First-principles data

crystal	space group	functional	result
C8H16CuN4O2	P-1	r2SCAN+rVV10	volume 9 Å³/atom
Rh1 Ru5 Ta2	Pbam	r2SCAN meta-GGA	resistivity times mean free path along worst axis 7.71 ×10⁻¹⁶ Ω m²
Ba1 Ga2 Pd2 Y1	P3̄m1	r2SCAN meta-GGA	resistivity times mean free path along worst axis 35.0 ×10⁻¹⁶ Ω m²
C₅H₁₁MnNO₆	Cc	r2SCAN+U+rVV10	field gradient Vzz (N) 2.76 ×10²¹ V/m²; field gradient's asymmetry (N) 0.99; quadrupole coupling size (N) 1.36 MHz; highest NQR line (N) 1.36 MHz; field gradient Vzz (Mn) 0.64 ×10²¹ V/m²; field gradient's asymmetry (Mn) 0.99
Ag2 Al1 Y6	Immm	r2SCAN meta-GGA	mean Bader basin volume (Y) 23.0 Å³; mean Bader basin volume (Ag) 33.3 Å³; mean Bader basin volume (Al) 43.5 Å³
Mn1 S3 Zr1	P2₁/m	r2SCAN meta-GGA	mean Bader charge (Mn) 1.29 e; mean Bader charge (Zr) 2.14 e; mean Bader charge (S) -1.14 e
F8 Zn2 Zr1	C2/m	r2SCAN meta-GGA	distance to the next valence band 0.00 eV
Bi4 Sn1 Te7	P3̄m1	r2SCAN+rVV10	field gradient Vzz (Sn) 0.67 ×10²¹ V/m²; field gradient's asymmetry (Sn) 0.00
Ag1 Cu6 Pd1	P4/mmm	r2SCAN meta-GGA	states at the Fermi level per eV per atom of its element (Pd 4d) 0.14; states at the Fermi level per eV per atom of its element (Cu 3d) 0.093; states at the Fermi level per eV per atom of its element (Ag 4d) 0.032
Al3 In1 Pt4 Y2	P4̄m2	r2SCAN meta-GGA	energy of formation -1.1 eV/atom
ordered LaSb₀.₅P₀.₅	P4/mmm	r2SCAN+rVV10	states at the Fermi level per eV per atom of its element (La 5d) 0.028; states at the Fermi level per eV per atom of its element (La 4f) 0.009; states at the Fermi level per eV per atom of its element (Sb 5s) 0.00; states at the Fermi level per eV per atom of its element (Sb 5p) 0.046; states at the Fermi level per eV per atom of its element (P 3p) 0.029
Ge2 O7 Y2	P1̄	r2SCAN meta-GGA	hole mass (along a) 3.8 m_e
ScCoCu	Imma	r2SCAN meta-GGA	volume 14 Å³/atom
LaAu6Al3	P1	r2SCAN meta-GGA	elastic constant (C11) 172 GPa; elastic constant (C12) 80.6 GPa; elastic constant (C13) 90.0 GPa; elastic constant (C22) 144 GPa; elastic constant (C23) 82.7 GPa; elastic constant (C33) 147 GPa
Fe2Rh5Ir	I4/mmm	r2SCAN meta-GGA	sizes of spin moments (with spin-orbit coupling, Fe) 3.32 μB
Ag4 Ge4 Sr3	Immm	r2SCAN meta-GGA	shear modulus 27.7 GPa; Young's modulus 71.7 GPa; Poisson ratio 0.29; density 6.23 g/cm³; hydrostatic bulk modulus 56.6 GPa; universal anisotropy index 0.23
Co1 Y1 Zn1	Pnma	r2SCAN meta-GGA	mean Bader basin volume (Y) 15.9 Å³; mean Bader basin volume (Co) 19.9 Å³; mean Bader basin volume (Zn) 18.2 Å³
Al3 Ca1 Pd1	Pnma	r2SCAN meta-GGA	elastic constant (C11) 136 GPa; elastic constant (C12) 44.3 GPa; elastic constant (C13) 52.3 GPa; elastic constant (C22) 132 GPa; elastic constant (C23) 59.3 GPa; elastic constant (C33) 137 GPa
Ag2 Mg1 Sn1 Te4	I4̄	r2SCAN+rVV10	mean electron mass 0.16 m_e
Ni1 P2 Zr1	Pnma	r2SCAN meta-GGA	mean Bader charge (Zr) 1.73 e; mean Bader charge (Ni) 0.02 e; mean Bader charge (P) -0.88 e
Ag1 Se4 Te2	P1̄	r2SCAN+rVV10	reflectance (450 nm) 58 %; reflectance (550 nm) 57 %; reflectance (633 nm) 54 %; reflectance (650 nm) 54 %
C₃₂H₂₆O₆	P1̄	r2SCAN+rVV10	electrons per atom (filled shells, C 2p) 2.7; band centre from the valence band top (filled shells, C 2p) -5.08 eV; electrons per atom (filled shells, H 1s) 0.7; band centre from the valence band top (filled shells, H 1s) -5.57 eV; electrons per atom (filled shells, O 2p) 4.3; band centre from the valence band top (filled shells, O 2p) -4.15 eV
Co1 Cu1 O8 S2	P2₁/c	r2SCAN+U	calculated least direct gap 1.43 eV
La2RhZn	P21/m	r2SCAN meta-GGA	bulk modulus 54 GPa